First-principles data

Sc2CuGa3 intermetallic (#156) was studied in r2SCAN+D3(BJ)-ATM, where its DOS near E_F (about ±0.2 eV) equals 0.197 states/eV per atom.

Within DFT (r2SCAN), K_Sr in SrCu2O3 (strontium copper oxide) (#65) (site fraction 1/9) is found to have a unit-cell edge length a of 3.911 angstrom, a unit-cell parameter b of 11.47 angstrom, a cell length c of 3.550 angstrom, a doped-site bond distance d_avg, averaged over the 8 nearest neighbours of 2.763 angstrom and a volume change per atom of 0.621 %.

The (100) surface of ScCoC2 (scandium cobalt carbide) (#129) (8.3 Å slab) was studied in hybrid DFT (HSE06), where its computed band-gap energy equals 0.00 eV.

Within DFT (LDA), F_B in AlB2-type hafnium diboride (#191) (site fraction 1/16) is found to have a DOS near E_F (about ±0.4 eV) of 0.184 states/eV per atom.

Within DFT (PBEsol), a neutral Y vacancy (site 2 of 4) in Y8C4Bi (C2/m) (26-atom cell, from the pure elements) is found to have a formation enthalpy of 3.06 eV.

Within hybrid DFT (HSE06), a Nb3WCN3(11-20) slab (#156) (4.4 Å slab) (remark: doubtful: it includes the strain energy of another functional's geometry) is found to have a surface energy per unit area of 3.50 J m-2.

laitakarite (Bi4Se3) (#166) was studied in Hartree-Fock (remark: doubtful: the k-mesh, or the interpolation on it, may be too coarse), where its computed HOMO-LUMO gap equals 0.184 eV.

The (100) surface of SrPd2GaSi (strontium palladium gallium silicide) (#129) (6.4 Å slab) was studied in HSE03 (remark: doubtful: it includes the strain energy of another functional's geometry), where its surface energy per unit area equals 0.89 J m-2.

CrAg3Se4 (chromium silver selenide) (#215) was studied in DFT (LDA), where its DOS near E_F (about ±0.4 eV) equals 0.508 states/eV per atom, its spin polarization ratio near the Fermi energy equals 50.29 % and its highest spin moment of any atom equals 1.867 Bohr magnetons.

Within MS-B86bl, the (010) surface of Ca3Pd2Au (Cmmm) (22.2 Å film) is found to have a DOS near E_F (about ±0.2 eV) of 0.357 states/eV per atom.

Within WC, the (100) surface of Na3GaI4 (sodium gallium iodide) (#139) (9.6 Å slab) is found to have a conduction band minimum below the vacuum level of 2.37 eV.

Va_Os^{×} in HfOsAs (hafnium osmium arsenide) (#157) (27-atom simulation cell) was studied in DFT (PBEsol), where its DOS near E_F (about ±0.4 eV) equals 0.426 states/eV per atom.

Va_Sn^{×} (12-fold site) in LaRhSn5 intermetallic (#123) (28-atom cell, chemical potentials of the pure elements) was studied in DFT (PBEsol) (remark: doubtful), where its formation enthalpy equals 0.62 eV.

Va_In^{×} in Mg2CuInSe4 (magnesium copper indium selenide) (#8) (32-atom simulation cell) was studied in r2SCAN+D3(BJ)-ATM (remark: doubtful: the moment doesn't fit the electron count, so bands are partly filled on this k-mesh), where its net spin magnetic moment per cell equals 1.128 Bohr magnetons and its highest spin moment of any atom equals 0.159 Bohr magnetons.

Ni6AuZn5 intermetallic (#10) was studied in DFT (r2SCAN), where its DOS near E_F (about ±0.4 eV) equals 0.429 states/eV per atom.

Within mBJ, As_N (next to 4 Al) in Ga2Al3N4P (#119) (25% As-doped) is found to have a computed HOMO-LUMO gap of 0.000 eV.